{"compound": "H2 adsorption on NH2- and H-covered Si(100)-2×1, one NH2 and one H per dimer, all NH2 on the same side of the row", "system": "adsorbed as the whole molecule, 0.85 per square nanometre", "method": "r²SCAN+rVV10", "shortest nonbonded distance from adsorbate H to surface H [Å]": 2.35, "largest change in H-H bond length on adsorption [Å]": 0.004}